ordered Ga0.5Al0.5P (R3m), in the unit cell of GaAlAs2 by DFT-PBEsol → elastic Debye temperature 453.2 K
Al2InAs3 (P3m1), ε_biax = -3% in the (0001) plane, all other strains zero by MACE-MPA-0 (machine-learned potential) → energy relative to the unstrained cell 25.07 meV/atom, mean in-plane stress, positive in tension -5.719 GPa
ordered Ge1.5Si1.5N4 (C2), +1% [100] uniaxial strain, lateral dimensions fixed by DFT-PBE (remark: doubtful) → hole mass (harmonic mean over directions) 1.465 m_e
GaAl2PAs2 (I-4m2), at 2 GPa by GFN1-xTB (tight binding) → volume 21.6 Å³/atom
ordered Zr0.5Ti0.5O2 (P-3m1) by PBE+D3(BJ) → density 4.354 g/cm³, mean distance to the nearest neighbour 2.053 Å, lattice constant a 3.140 Å, lattice constant c 9.070 Å, mean distance from the O site to its 3 nearest neighbours 2.053 Å [measured: Zr0.5Ti0.5O2 (orthorhombic, Pbcn): density = 5.15 g/cm³ (theoretical density from unit cell)]
Ta3WN4 (P-3m1) by DFT (LDA) → volume 10.3 Å³/atom
cadmium thiogallate (Fd-3m) by PET-OMat-S (machine-learned potential) → bulk modulus 70 GPa
TaGaCl8 (P2), in the unit cell of InTaCl8 by PBEsol0 → calculated smallest direct gap 4.669 eV
ordered Hf0.25Ti0.75O2 (C2/m), -0.8% strain applied along the [001] axis by GFN1-xTB (tight binding) → volume 9.7 Å³/atom
Al6As5Sb (P3m1), -0.5% biaxial strain in the (0001) plane by HSE06@PBE → calculated smallest direct gap 1.343 eV
ordered In0.5Al0.5N (P-6m2), under 16 GPa by HSE06@PBE → calculated band gap 2.08 eV [measured: In0.5Al0.5N (alloy, wurtzite, P63mc): optical gap = 2.56 eV (film, sputtered on sapphire, degenerate n-type 10^20-10^21 cm-3, Burstein-Moss shifted)]
Ru8La3B6 (Fmmm), strained +1.8% in shear between [100] and [001] by PET-OMat-S (machine-learned potential) → energy relative to the unstrained cell 1.115 meV/atom, shear stress 1.362 GPa
Ni2AsI, sheet by DFT-PBEsol → density of states within about 0.2 eV of the Fermi level 1.366 states/eV per atom, spin polarisation near the Fermi level -10.94 %, largest spin moment on one atom 0.383 μB
tin antimonide (P4/mmm), +0.75% strain applied along the [110] axis by PET-OMAD-S (machine-learned potential) → energy relative to the unstrained cell 0.221 meV/atom, uniaxial stress, positive in tension 0.324 GPa
lanthanum lutetium oxide (P3m1), in the unit cell of LaScO3 by HSE03 → calculated smallest direct gap 5.710 eV [measured: unstrained LaLuO3 (perovskite, Pnma): optical gap = 5.6 eV]
ordered Ga0.5Al0.5N (Cm), biaxially strained by -1.2% in the (100) plane by GLLB-SC → calculated smallest direct gap 4.574 eV
ordered Hf0.5Zr0.5TaSi2 (Pmm2) by DFT-PBEsol → density of states within about 0.2 eV of the Fermi level 0.420 states/eV per atom
AlCoTaTi (Pmmm), strained +1.12% in shear between [001] and [100] by DFT-PBEsol → calculated band gap 0.00 eV
WMoSe4 (P-6m2) by vdW-DF-C09 → lowest optical phonon at the zone centre (negative if imaginary) 30.13 cm⁻¹
antimony sulfide, 2D slab, isotropic in-plane strain of +0.75% by optB88-vdW → calculated band gap 1.16 eV
Ga3Al4As7 (R3m) by DFT (LDA) → electron effective mass 0.05 m_e
AgI (Fm-3m) by DFT-HSE06 → calculated smallest direct gap 3.731 eV [measured: AgI (wurtzite, P63mc): band gap = 2.8 eV (300 K)]
Hf2PbBaO6 (Pmm2) by DFT-PBEsol → elastic Debye temperature 414.3 K
Sr3Si2Sb4 (C2/c) by SevenNet-l3i5 (machine-learned potential) → shear modulus (Hill average) 13.99 GPa, Young's modulus (Hill average) 36.37 GPa, Poisson's ratio (Hill average) 0.300, longitudinal speed of sound in a polycrystal 3.283 km/s, transverse speed of sound in a polycrystal 1.754 km/s, elastic Debye temperature 182.4 K
Sc2SeTe2 (R-3m) by LDA (VWN) → density of states within about 0.2 eV of the Fermi level 0.134 states/eV per atom
VNb5N3 (Cm), biaxially strained by +1.5% in the (001) plane by DFT-PBE → lattice constant a 5.315 Å, lattice constant b 9.256 Å, lattice constant c 4.866 Å, density 7.736 g/cm³, mean distance to the nearest neighbour 2.117 Å, shortest distance from Nb to its first shell of neighbours 2.141 Å
AlAgMo3Nb3 (Pmm2) by DFT-PBE → calculated band gap 0.00 eV
ordered Ga0.5Al0.125In0.375As (R3m) by DFT (LDA) → density 5.403 g/cm³, mean distance to the nearest neighbour 2.460 Å, lattice constant a 8.155 Å, lattice constant c 20.01 Å, mean distance from the As site to its 4 nearest neighbours 2.500 Å
ordered Ge0.5Si0.5O2 (Cc), biaxially strained by +1% in the (100) plane by revTPSS → energy relative to the unstrained cell -0.081 meV/atom, mean in-plane stress, positive in tension 0.255 GPa
Al2Ga2N3P (Pm) by HSE06@PBE → calculated smallest direct gap 1.226 eV
Ni2LaSi3 (P6/mmm), biaxially strained by +1.6% in the (0001) plane by PET-OMAD-S (machine-learned potential) → volume 15.0 Å³/atom
ordered Zn0.5Hg0.5Se0.5Te0.5 (P3m1) by DFT-PBEsol → volume 28.4 Å³/atom